r²SCAN, from the Fermi surface gives InTa₂Se₄ (Imm2) a mean plasma frequency of 2.15 eV. r²SCAN, from the Fermi surface predicts that Ti₃Ge₂ (P4/mbm) has a mean plasma frequency of 2.22 eV. r²SCAN, from the Fermi surface predicts that NbGe2 (P6222) has a mean plasma frequency of 3.44 eV. r²SCAN, from the Fermi surface gives A15 Mo3Ge (Pm-3n) a mean plasma frequency of 5.77 eV. r²SCAN, from the Fermi surface gives Pd₂ZrIn (Fm3̄m) a mean plasma frequency of 4.42 eV. r²SCAN, from the Fermi surface predicts that ordered Hf₀.₅Ti₀.₅Ir₃ (P4/mmm) has a mean plasma frequency of 5.57 eV. r²SCAN, from the Fermi surface predicts that HfTaAs (Pnma) has a mean plasma frequency of 3.30 eV. r²SCAN, from the Fermi surface predicts that SrAl₄ (I4/mmm) has a mean plasma frequency of 4.36 eV. r²SCAN, from the Fermi surface gives Ca₂AlGe (Amm2) a mean plasma frequency of 2.57 eV. r²SCAN+rVV10, from the Fermi surface gives Ba2Bi3 (Immm) a mean plasma frequency of 3.73 eV. r²SCAN+rVV10, from the Fermi surface gives HoCu₂Ge₂ (I4/mmm) a mean plasma frequency of 4.76 eV. r²SCAN, from the Fermi surface gives rock-salt titanium monocarbide a mean plasma frequency of 3.89 eV.